DFT results

4H-SiC, pair made of the O interstitial and the O interstitial (O(i)–O(i)), 4H polytype, charge -1, spin 1/2, about C1 symmetry, nucleus: C with 4 Si at 1.86 to 1.90 Å, 2.92 Å from the atom with the most spin | DD-PBE0 on HSE06 geometries (remark: this charge is never the stable one) | isotropic ¹³C hyperfine coupling constant: 9.13 MHz | anisotropic ¹³C HFC A_aniso (A∥ = A_iso + 2A_aniso): 3.40 MHz | net unpaired spin inside the atomic Voronoi polyhedron: 0.029 electrons